DFT results

Crystal & Symmetry & Method & Average volume per atom [Å³ per atom] \\
\hline
TaCuAg2Te4 & #111 & r²SCAN+rVV10 & 29.8 \\